First-principles data

* InGa2Al3As6 (space group P3m1), +1.5% biaxial strain in the (0001) plane: PET-OMAD-S+D3(BJ) (machine-learned potential) lowest optical phonon at the zone centre (negative if imaginary) 31.76 cm⁻¹
* K₂RuZnC₆N₆ (space group Fm-3m): WC calculated band gap 3.9 eV
* La₂CaNi₂ (space group Cmmm): MACE-MPA-0 (machine-learned potential) bulk modulus 37 GPa
* Pb2FeWO6 (space group Fm-3m), on the lattice of Ba2FeWO6: PBEsol+DMFT largest lasting moment of a d shell in the paramagnet 3.829 μB, largest instantaneous moment of a d shell 3.860 μB